Computed values

PBEsol ΔSCF on r2SCAN geometries run on TaN(001)/a-Al₂O₃/TaN(001) (+4.8 O/nm²), added Al atom (bonded to 1 O at 1.76 Å and 3 N at 1.83 to 2.00 Å; 0.3 Å outside the electrode's outer plane) at Al on Ta's site (0.3 Å outside the electrode's outer plane) in a stack (remark: atoms' shifts narrowly missed their lab check; one small model of the interface; the stack has a lower, rebuilt form; the shift's zero is unsure by a few tenths of an eV; the frozen core made Al's shifts 12% off in test molecules) finished: ΔEB(Al 2p) relative to the mean EB 3 to 5.5 Å from the metal in amorphous Al₂O₃ without the defect = -1.04 eV, initial-state component of the Al 2p CLS vs. the mean line in defect-free a-Al₂O₃ at 3–5.5 Å from the metal = -0.13 eV, final-state relaxation contribution to the Al 2p BE shift relative to the average for atoms 3 to 5.5 Å from the metal in pristine amorphous Al₂O₃ = -0.91 eV
r2SCAN-D4//rev-vdW-DF2 run on gaseous Al2(dmae)2Cl4 in the saturated vapor over solid Al2(dmae)2Cl4, molecular crystal, SG P21/c, 2 f.u./primitive cell, hypothetical packing modeled on the Ga analog (remark: the same calculation in rev-vdW-DF2 missed its lab check on differences between like compounds; melting and decomposition are ignored; this method overstates metal-organics' vapor pressures, on average over tenfold) finished: molar fraction at a saturation vapour pressure of 1 Torr = 1
rev-vdW-DF2//r2SCAN+rVV10 run on a-Si₃N₄ with 4.3 NH₂/nm² and 4.3 NH/nm², HfCl4 adsorbed on a full inhibitor layer of 1,2,4-triazole (bound by triazole + NH2* → C2H2N3* + NH3; 3.4 per nm²), 1.16 nm² supercell (remark: not checked against measurements; one patch of a glass that a learned potential made; the slab has a lower form) finished: molecular adsorption energy (negative if bound) = -1.35 eV
B2GP-PLYP-D3(BJ)//ωB97X-D3(BJ) run on gas-phase Ru(CO)₃⁺ production via e⁻ + Ru(CO)₃(OH₂) → Ru(CO)₃⁺ + H₂O + 2e⁻ (remark: not checked against measurements) finished: 0 K thermochemical threshold energy = 8.83 eV
r2SCAN with semicore states run on a-InZnO (In:Zn = 1:1), O atom (bonded to 1 In and 3 Zn at 1.95 to 2.42 Å), defect-free, melt-quenched sample 4 (remark: such values missed their lab check; a learned potential made the glass; the sign means little, as η is near 1) finished: ¹⁷O quadrupolar coupling constant C_Q = 3.93 MHz
DD-r2SCAN run on wurtzite GaN (P6₃mc), germanium–hydrogen defect pair (Ge_Ga–Hᵢ), μ_tot(q = +1) = 1 μB, μ_tot(q = 0) = 0 μB, q = +1 in a metastable atomic configuration (remark: one charge is never the lowest (negative U); the pair isn't bound at some charges) finished: generalised configuration coordinate offset ΔQ between the +1 and 0 charge states = 2.32 amu^½ Å, largest shift in atomic position between the relaxed +1 and 0 charge states = 0.30 angstrom
transition-state theory on optB88-vdW//r2SCAN+rVV10 run on a-Al₂O₃ with a surface OH coverage of 7.2 per nm², reaction [C4H4N]* + MoCl5 → Cl* + [C4H4N]MoCl4 at a full inhibitor layer of pyrrole (bound by pyrrole + OH* → C4H4N* + H2O; 2.7 per nm²), less one molecule per cell,, 1.11 nm² supercell, gas pressure 10 Pa (remark: not checked against measurements; from a constrained structure, not a true saddle; in the adsorbed product the ligand only bridges to the surface; one patch of a glass that a learned potential made; the slab has a lower form; with estimated vibrations) finished: log10 of the backward rate constant (s⁻¹) at 400 °C = 11.5
r²SCAN run on amorphous In-Ga-Zn oxide (In:Ga:Zn = 4:1:1), O atom (bonded to 4 In; 2.67 Å from the defect) at an O vacancy holding two H (charge 0; as two H on metals; the missing O was bonded to 3 In and 1 Ga; nearest metals In at 2.2 Å, In at 2.2 Å, In at 2.2 Å, Ga at 2.3 Å and In at 3.1 Å) (remark: such values missed their lab check; a learned potential made the glass) finished: ¹⁷O quadrupolar coupling constant C_Q = -2.06 MHz, electric-field-gradient (EFG) asymmetry η = 0.54